Calculated properties

Formula, Space group, Theory, Result, experiment
NaBiTi2O6, P4mm, DFT (r2SCAN), theoretical density 5.57 g/cm3; cohesive energy 5.62 eV/atom, "Na0.5Bi0.5TiO3 (alloy, rhombohedral perovskite, R3c): density = 6.01 g/cm³ (ceramic, X-ray density, powder XRD Rietveld)"
LiBeP, P4/nmm, r2SCAN+rVV10, theoretical density 1.95 g/cm3; energy above the convex hull of competing phases 37 meV/atom; cohesive energy 3.64 eV/atom, density = 1.98 g/cm³ (anti-PbFCl type)
Mg6PtAl2, P-62m, DFT (r2SCAN), theoretical density 3.77 g/cm3; energy above the convex hull of competing phases 102 meV/atom; cohesive energy 2.82 eV/atom; total density of states (TDOS) at EF 0.36 per eV per atom, -
NaBaSb, P-62m, r2SCAN+rVV10, theoretical density 4.47 g/cm3; energy above the convex hull of competing phases -80 meV/atom; cohesive energy 3.12 eV/atom, -
Sn2SbTe2, Immm, DFT (r2SCAN), theoretical density 6.41 g/cm3; cohesive energy 2.88 eV/atom; total density of states (TDOS) at EF 0.086 per eV per atom, -
Tl2Te3, C2/c, r2SCAN+rVV10, theoretical density 7.88 g/cm3; energy above the convex hull of competing phases -3 meV/atom; cohesive energy 2.67 eV/atom, "Tl2Te3 (monoclinic, Cc): density = 7.988 g/cm³ (X-ray density, X-ray diffraction)"
KVTeO6, C2, DFT (r2SCAN), theoretical density 4.18 g/cm3; cohesive energy 4.61 eV/atom, -
RhGaAs, F-43m, DFT (r2SCAN), theoretical density 8.05 g/cm3; cohesive energy 4.12 eV/atom; total density of states (TDOS) at EF 0.401 per eV per atom, -
YPO4, Cmcm, DFT (r2SCAN), theoretical density 3.81 g/cm3; energy above the convex hull of competing phases 102 meV/atom; cohesive energy 6.34 eV/atom, "YPO4 (xenotime (zircon type), I41/amd): density = 4.307 g/cm³ (299 K, X-ray density, X-ray diffraction)"
tetragonal Na2ZnSnS4, -, r2SCAN+rVV10, theoretical density 3.11 g/cm3; energy above the convex hull of competing phases 48 meV/atom; cohesive energy 3.45 eV/atom, -
Tl4GeS4, Cc, r2SCAN+rVV10, theoretical density 6.88 g/cm3; energy above the convex hull of competing phases -25 meV/atom; cohesive energy 3.36 eV/atom, Tl4GeS4 (monoclinic): density = 6.84 g/cm³ (X-ray density)
LaCoH5, Immm, r2SCAN+rVV10, theoretical density 5.44 g/cm3; energy above the convex hull of competing phases 27 meV/atom; cohesive energy 3.48 eV/atom, -
ScCuSi, P63/mmc, DFT (r2SCAN), theoretical density 4.77 g/cm3; energy above the convex hull of competing phases 39 meV/atom; cohesive energy 4.85 eV/atom; total density of states (TDOS) at EF 0.38 per eV per atom, "ScCuSi (TiNiSi type, Pnma): density = 4.81 g/cm³ (X-ray density, X-ray diffraction)"
BiSI, P4/nmm, rev-vdW-DF2, theoretical density 6.17 g/cm3, "BiSI (Pnma): density = 6.87 g/cm³ (298 K, X-ray)"
K4Li3Be3(BF4)F12, Cc, r2SCAN+rVV10, theoretical density 2.16 g/cm3; energy above the convex hull of competing phases 26 meV/atom; cohesive energy 4.82 eV/atom, -
Sr2CoH6, Fm-3m, DFT (r2SCAN), theoretical density 3.94 g/cm3; cohesive energy 3.05 eV/atom; total density of states (TDOS) at EF 0.11 per eV per atom, -
PaBi, R-3m, DFT (r2SCAN), theoretical density 11.36 g/cm3; energy above the convex hull of competing phases 46 meV/atom; cohesive energy 4.58 eV/atom; total density of states (TDOS) at EF 0.19 per eV per atom, -
Pb5Ti6O15(SeO3)2, R-3m, DFT (r2SCAN), theoretical density 6.82 g/cm3; energy above the convex hull of competing phases 87 meV/atom; cohesive energy 5.39 eV/atom, -
Na2InBr3, Immm, vdW-DF-cx, theoretical density 3.71 g/cm3; energy above the convex hull of competing phases 38 meV/atom, -
Ti6CO2, P-31m, DFT (r2SCAN), theoretical density 4.94 g/cm3; energy above the convex hull of competing phases 50 meV/atom; cohesive energy 6.14 eV/atom; total density of states (TDOS) at EF 0.78 per eV per atom, -
YNbCo2Ge2Si2, Immm, DFT (PBEsol), theoretical density 6.88 g/cm3; total density of states (TDOS) at EF 0.46 per eV per atom, -
K2LiCuSi4, Ama2, DFT (r2SCAN), theoretical density 2.06 g/cm3; energy above the convex hull of competing phases 67 meV/atom; cohesive energy 3.33 eV/atom, -
LiB, R-3m, DFT (r2SCAN), theoretical density 1.29 g/cm3; energy above the convex hull of competing phases 41 meV/atom; cohesive energy 4.08 eV/atom; total density of states (TDOS) at EF 0.15 per eV per atom, -
VMoC2, P63/mmc, DFT (r2SCAN), theoretical density 7.39 g/cm3; energy above the convex hull of competing phases 93 meV/atom; cohesive energy 6.67 eV/atom; total density of states (TDOS) at EF 0.42 per eV per atom, -